First-principles data

DFT (PBEsol) gives ordered Ge0.25Si0.75 (space group No. 8) ((001) plane strained biaxially by -3%, remaining dimensions unchanged) a mean in-plane stress, positive in tension of -7.658 GPa.
DFT (PBEsol) predicts that GaAl2 intermetallic (space group No. 164) (+2.4% (0001) biaxial strain) (remark: doubtful: the k-mesh, or the interpolation on it, may be too coarse) has a mean in-plane stress, positive in tension of 2.151 GPa.
DFT (PBEsol) gives stannite Cu2CdSnSe4 (space group I-42m) (-0.5% biaxial strain in the (001) plane) (remark: doubtful) a mean in-plane stress, positive in tension of -0.234 GPa.
DFT (PBE) gives LiNiO2 (lithium nickel oxide) (space group No. 123) ((110) plane strained biaxially by +1.5%, remaining dimensions unchanged) (remark: doubtful) a mean in-plane stress, positive in tension of 5.714 GPa.
DFT-LDA predicts that ordered Sn0.5Ge0.5Se0.25S0.25Te0.5 (space group No. 6) (+1.5% (001) biaxial strain) has a mean in-plane stress, positive in tension of 0.847 GPa.
DFT (PBEsol) predicts that ordered ScIn0.5Al0.5O3 (space group No. 146) ((0001) plane strained biaxially by +2%, remaining dimensions unchanged) has a mean in-plane stress, positive in tension of 9.213 GPa.
DFT (PBE) predicts that ordered Sc0.8In0.2N (space group No. 139) ((001) plane strained biaxially by +1.5%, remaining dimensions unchanged) has a mean in-plane stress, positive in tension of 6.287 GPa.
DFT-LDA gives ordered Ge0.125Si0.875 (space group No. 160) (-1.5% (0001) biaxial strain) a mean in-plane stress, positive in tension of -3.404 GPa.
DFT (PBE) gives GaAlO3 (gallium aluminum oxide) (space group No. 161) (-2% (0001) biaxial strain) (remark: doubtful) a mean in-plane stress, positive in tension of -10.42 GPa.
DFT-LDA gives ordered Cd0.625Hg0.375Te (space group No. 6) ((010) plane strained biaxially by +3%, remaining dimensions unchanged) a mean in-plane stress, positive in tension of 2.676 GPa.
r2SCAN meta-GGA predicts that SnWO5 (space group Pm) (+2.25% biaxial strain in the (010) plane, other dimensions held) has a mean in-plane stress, positive in tension of 6.582 GPa.
DFT (PBEsol) predicts that Ge3Si (space group P3m1) (-2.25% biaxial strain in the (0001) plane) has a mean in-plane stress, positive in tension of -4.576 GPa.